Simulation summary

Calculations on Sn on N's site in NbN (P-6m2) with r2SCAN (remark: not checked against measurements) yield a solution energy (against bulk Sn and N2) of 11.43 eV. Calculations on one NO molecule in vitreous As2Se3 (site of lowest insertion energy in one supercell, nearest atom of the unperturbed glass 2.7 Å from its center, tightest contact N–Se 2.91 Å) with PBE0-D3(BJ) on r2SCAN+rVV10 geometries (remark: not checked against measurements; a learned potential made the glass; the search can miss sites where the gas takes an electron or reacts) yield a solution energy (from the free gas, negative if bound) of -0.19 eV. With r2SCAN, we obtain for an osmium atom occupying a tungsten lattice site in tungsten carbide (WC) (P-6m2) (remark: not checked against measurements) a solution energy (against bulk Os and bulk W) of 1.01 eV. With DD-PBE0 on r2SCAN geometries, we obtain for an interstitial Ni impurity in hydrogenated silicon carbonitride dielectric (amorphous SiCN:H, [H] = 21 at.%) (q = +3, E_F = E_g/2 above the VBM, average of the lowest-energy sites of all cells) (remark: not checked against measurements; the glass is a bond-switching model; the guest binds to a flaw of the glass in some cells; the glass settled further in some cells; charge or spin leaves the guest in some cells) a solution energy (against a free Ni atom) of -0.10 eV. Calculations on a bismuth atom occupying a boron lattice site in zirconium boride (ZrB2) (P6/mmm) with r2SCAN (remark: not checked against measurements; may not be converged with the cell's size) yield a solution energy (against bulk Bi and bulk B) of 10.03 eV. With RPBE on rescaled r2SCAN geometries, we obtain for phosphorus trapped by the aluminum vacancy in Nb-Al compound NbAl3 (I4/mmm) (lowest-energy Al site, P coordinated by 8 Al and 4 Nb, vacancy formation energy included, P referenced to P2 gas and Al to the pure element) (remark: not checked against measurements) a solution energy (without zero-point energy) of 0.10 eV and a solution energy (with zero-point energy from r2SCAN) of 0.12 eV. With RPBE on r2SCAN geometries, we obtain for Zn on V's site in V2N (P-31m) (rich limits set by the pure elements or spontaneous vacancies, ignoring other compounds) (remark: not checked against measurements) a solution energy (V-rich, Zn from bulk Zn) of 2.58 eV and a solution energy (N-rich, Zn from bulk Zn) of 1.31 eV. Calculations on a tin atom occupying a nitrogen lattice site in titanium tantalum nitride (TiTaN2) (I41/amd) (alloy with an ordered atomic arrangement) with r2SCAN (remark: not checked against measurements) yield a solution energy (against bulk Sn and N2) of 10.67 eV. With r2SCAN, we obtain for a lithium atom occupying a silicon lattice site in nickel silicide (Ni3Si) (Pm-3m) (remark: not checked against measurements) a solution energy (against bulk Li and bulk Si) of 1.97 eV. With r2SCAN, we obtain for a palladium interstitial in molybdenum silicide (Mo3Si) (Pm-3n) (remark: not checked against measurements) a solution energy (against bulk Pd) of 6.06 eV. Calculations on Au on Si's site in Pd2Si (P-62m) (the lowest of the inequivalent sites, rich limits set by the pure elements or spontaneous vacancies, ignoring other compounds) with RPBE on r2SCAN geometries (remark: not checked against measurements) yield a solution energy (Pd-rich, Au from bulk Au) of -0.28 eV and a solution energy (Si-rich, Au from bulk Au) of 1.71 eV. Calculations on S trapped at a vacancy of C in TiC (Fm-3m) (S next to 6 Ti, including the vacancy's formation, S taken from H2S with release of H2, removed C referred to the pure element) with r2SCAN+rVV10 on rescaled r2SCAN geometries (remark: not checked against measurements) yield a solution energy (without zero-point energy) of -0.24 eV and a solution energy (with zero-point energy from r2SCAN) of -0.30 eV. With RPBE on r2SCAN geometries, we obtain for a zinc interstitial in hafnium boride (HfB2) (P6/mmm) (remark: not checked against measurements; may not be converged with the cell's size; it pushes an atom of B off its site) a solution energy (against bulk Zn) of 8.27 eV. Calculations on Zr_i in amorphous Ru80P20 (initially placed in the largest voids and relaxed, averaged over sites) with RPBE on r2SCAN geometries (remark: not checked against measurements; a learned potential made the glass) yield a solution energy (against bulk Zr) of -0.94 eV. Calculations on the Ag interstitial defect in hydrogenated amorphous silicon nitride with excess Si (SiN:H, 13 at.% H) (q = -1, E_F = E_g/2 above the VBM, average of the lowest-energy sites of all cells) with r2SCAN (remark: not checked against measurements; the glass is a bond-switching model) yield a solution energy (against bulk Ag) of 1.51 eV and a solution energy (against a free Ag atom) of -1.36 eV. With r2SCAN, we obtain for Sb_i in amorphous Si3N4 (q = -1, E_F = E_g/2 above the VBM, average of the lowest-energy sites of all cells) (remark: not checked against measurements; a learned potential made the glass; the guest binds to a flaw of the glass in some cells) a solution energy (against bulk Sb) of 3.31 eV and a solution energy (against a free Sb atom) of 0.77 eV.